Computed values

AgCuNiSn (Pmn21), (100) face, 8.9 Å thick layer / DFT-r2SCAN (remark: doubtful: it includes the strain energy of another functional's geometry) / surface energy σ 1.0 J/m^2
B2 MnRh, (110) face, 8.5 Å thick layer / PW91 (remark: doubtful: it includes the strain energy of another functional's geometry) / surface energy σ 2.1 J/m^2
NbWCr2N2 (P4/nmm), (100) face, 6.0 Å thick layer / DFT-PBE (remark: doubtful) / surface energy σ 2.8 J/m^2
MgSn2O3 (P21/m), (010) face, 6.0 Å thick layer / PET-OMat-S+D3(BJ) (machine-learned potential) / surface energy σ 0.8 J/m^2